Calculated properties

MS-B86bl predicts that the point defect v(P) (q = 0) (site 2 of 5) in triclinic In3Al3P5As [P1] (24 atoms per supercell, pure elements as reference) (remark: doubtful: it includes the strain energy of another functional's geometry) has an energy of formation of 3.01 eV.

DFT-PBEsol predicts that the point defect In(Sc) (q = 0) (site 2 of 3) in tetragonal YSc6InN8 [P4/mmm] (32 atoms per supercell, pure elements as reference) has an energy of formation of 4.67 eV.

DFT-r2SCAN gives the point defect v(Rh) (q = 0) (site 2 of 3) in trigonal Rh3NiAl6 [P3m1] (30 atoms per supercell, pure elements as reference) an energy of formation of 2.36 eV.

r²SCAN+SOC predicts that the point defect La(i) (q = 0) in monoclinic NaLa2TlTe4 [P2/m] (32 atoms per supercell, pure elements as reference) (remark: doubtful: it includes the strain energy of another functional's geometry) has an energy of formation of 0.33 eV.

DFT-r2SCAN gives the point defect v(N) (q = 0) in rock salt scandium nitride [Fm-3m] (32-atom simulation cell, Sc-rich chemical potentials) an energy of formation of -0.37 eV.

DFT-PBEsol predicts that the point defect Pd(Sb) (q = 0) in trigonal Pd2SbTe3 [P-3] (36 atoms per supercell, pure elements as reference) has an energy of formation of 0.64 eV.

r²SCAN+rVV10 predicts that the point defect v(Cl) (q = 0) in monoclinic Rb2ThCl2I4 [C2/m] (36 atoms per supercell, pure elements as reference) (remark: doubtful: it includes the strain energy of another functional's geometry) has an energy of formation of 4.62 eV.

MACE-MPA-0 (machine-learned potential) predicts that a neutral Cd vacancy in K4CdBr6 [R-3c] (44-atom cell, from the pure elements) has an energy of formation of 2.91 eV.

DFT-PBEsol predicts that the point defect v(As) (q = 0) (site 3 of 3) in triclinic ordered In0.8Ga0.2P0.4As0.6 [P1] (30 atoms per supercell, pure elements as reference) has an energy of formation of 2.42 eV.

DFT-r2SCAN gives the point defect Ti(i) (q = 0) in cubic Ti4P3 [I-43d] (28-atom simulation cell, P-rich chemical potentials) an energy of formation of 6.39 eV.

PET-MAD-S 1.6 (machine-learned potential) predicts that the point defect Y(Ag) (q = 0) (6-fold site) in cubic YAg5 [F-43m] (24-atom simulation cell, Ag-rich chemical potentials) has an energy of formation of 1.56 eV.

DFT (LDA) predicts that a neutral Cu vacancy (site 2 of 5) in SrMgCu10 [Pmmm] (24-atom cell, from the pure elements) (remark: doubtful: it includes the strain energy of another functional's geometry) has an energy of formation of 1.46 eV.

DFT-PBEsol predicts that the point defect v(W) (q = 0) (site 3 of 3) in monoclinic ordered W0.75Mo0.25O2 [Cm] (36 atoms per supercell, pure elements as reference) has an energy of formation of 0.61 eV.

r²SCAN+D3(BJ) predicts that a neutral Sn-on-S antisite (site 2 of 6) in HfSnS3Te [Cm] (24-atom cell, from the pure elements) has an energy of formation of 1.79 eV.

DFT (LDA) predicts that the point defect P(Al) (q = 0) (site 3 of 3) in triclinic ordered In0.25Al0.75P0.5As0.5 [P1] (32 atoms per supercell, pure elements as reference) (remark: doubtful: it includes the strain energy of another functional's geometry) has an energy of formation of 2.75 eV.

DFT-PBEsol predicts that the point defect S(i) (q = 0) in rhombohedral Y8GeSe3S3 [R-3m] (30 atoms per supercell, pure elements as reference) has an energy of formation of -4.36 eV.

r²SCAN+SOC gives the point defect v(Te) (q = 0) (8-fold site) in orthorhombic Y7Au2Te2 [Imm2] (33 atoms per supercell, pure elements as reference) an energy of formation of 4.44 eV.

r²SCAN-L predicts that the point defect As(P) (q = 0) (site 2 of 7) in rhombohedral ordered In0.625Al0.375P0.875As0.125 [R3m] (64 atoms per supercell, pure elements as reference) (remark: doubtful: it includes the strain energy of another functional's geometry) has an energy of formation of 0.21 eV.

MS2 predicts that the point defect O(i) (q = 0) in monoclinic HfGeO4 (hafnium germanate) [C2/c] (24 atoms per supercell, pure elements as reference) (remark: doubtful: it includes the strain energy of another functional's geometry) has an energy of formation of 2.17 eV.

DFT-r2SCAN predicts that a neutral N interstitial in Ti6CN [P-31c] (48-atom cell, from the pure elements) has an energy of formation of -4.11 eV.

DFT-PBEsol gives a neutral Al-on-Ga antisite in InGa2AlAs4 [C2/m] (32-atom cell, from the pure elements) an energy of formation of -0.44 eV.

mBEEF predicts that the point defect v(Hf) (q = 0) in hexagonal HfCrAlC [P-6m2] (32 atoms per supercell, pure elements as reference) (remark: doubtful: it includes the strain energy of another functional's geometry) has an energy of formation of 4.62 eV.

DFT-r2SCAN gives the point defect v(Br) (q = 0) (5-fold site) in orthorhombic Na2SnBr4 [Cmmm] (28 atoms per supercell, pure elements as reference) an energy of formation of 3.40 eV.

DFT-r2SCAN gives the point defect Sn(Ca) (q = 0) in tetragonal CaZn2Sn2 [P4/nmm] (30 atoms per supercell, pure elements as reference) an energy of formation of 2.87 eV.

PET-OMat-S (machine-learned potential) predicts that the point defect v(Mo) (q = 0) in hexagonal Ta2MoN3 [P-62m] (36 atoms per supercell, pure elements as reference) has an energy of formation of 1.77 eV.

DFT-r2SCAN predicts that the point defect Al(i) (q = 0) in rhombohedral Ag3Al4 [R3] (28-atom simulation cell, Al-rich chemical potentials) has an energy of formation of 2.41 eV.

DFT (LDA) gives the point defect As(P) (q = 0) (site 6 of 6) in monoclinic Ga7P6As [Cm] (28 atoms per supercell, pure elements as reference) (remark: doubtful: it includes the strain energy of another functional's geometry) an energy of formation of 0.16 eV.

DFT-PBEsol gives the point defect N(i) (q = 0) in monoclinic GaAl4B3N8 [Cm] (48 atoms per supercell, pure elements as reference) (remark: doubtful: the cell isn't fully relaxed) an energy of formation of 1.82 eV.

DFT-r2SCAN gives a neutral P vacancy in CaNi4AsP2 [P4/mmm] (32-atom cell, from the pure elements) an energy of formation of 2.67 eV.

r²SCAN+SOC gives the point defect As(Ti) (q = 0) in orthorhombic ordered Zr0.5Ti0.5AsTe [Imm2] (30 atoms per supercell, pure elements as reference) (remark: doubtful: it includes the strain energy of another functional's geometry) an energy of formation of 4.29 eV.

DFT-HSE06 predicts that the point defect Al(i) (q = 0) in orthorhombic Ca4Al3Si [Pmm2] (32 atoms per supercell, pure elements as reference) (remark: doubtful: it includes the strain energy of another functional's geometry) has an energy of formation of 0.60 eV.

DFT-r2SCAN predicts that the point defect v(Zn) (q = 0) (site 1 of 2) in monoclinic ordered Mg0.25Cd0.25Zn0.5Te [Pm] (32 atoms per supercell, pure elements as reference) has an energy of formation of 2.83 eV.